Simulation summary

[r2SCAN] Sr-Rh compound Sr₈Rh₅ [Pm3̄m], neutral rhodium vacancy (site 3 of 3), supercell size: 26 atoms: mean outward shift of the defect site's first shell of neighbours = 0.123 Å, largest shift of a host atom = 0.126 Å
[r2SCAN] indium gallium aluminum nitride In₄GaAl₃N₈ [Pm], neutral indium vacancy (site 4 of 4), supercell size: 32 atoms: mean outward shift of the defect site's first shell of neighbours = 0.066 Å, largest shift of a host atom = 0.180 Å
[r2SCAN] Zr₃TiSb₂As₂ [P3m1], neutral antisite antimony on the titanium sublattice, supercell size: 32 atoms: mean outward shift of the defect site's first shell of neighbours = 0.116 Å, largest shift of a host atom = 0.228 Å
[r2SCAN] Ni-Au-Cu compound NiAu₄Cu₃ [Pmmm], neutral antisite copper on the nickel sublattice, supercell size: 32 atoms: mean outward shift of the defect site's first shell of neighbours = 0.011 Å, largest shift of a host atom = 0.020 Å
[r2SCAN] nickel zinc silicide Ni₃ZnSi₂ [P6/mmm], neutral silicon vacancy, supercell size: 36 atoms: mean outward shift of the defect site's first shell of neighbours = -0.018 Å, largest shift of a host atom = 0.064 Å
[r2SCAN] Be-Hf compound Be₁₇Hf₂ [R3̄m], neutral beryllium vacancy (12-fold site), supercell size: 38 atoms: mean outward shift of the defect site's first shell of neighbours = 0.003 Å, largest shift of a host atom = 0.064 Å
[rev-vdW-DF2] Sb6S2Se3Te4 [P1], neutral Se vacancy (site 2 of 3), 30-atom cell: mean outward shift of the defect site's first shell of neighbours = -0.133 Å, largest shift of a host atom = 0.334 Å
[PBEsol] orthorhombic GdInO₃, neutral gadolinium vacancy, supercell size: 40 atoms: mean outward shift of the defect site's first shell of neighbours = 0.278 Å, largest shift of a host atom = 0.442 Å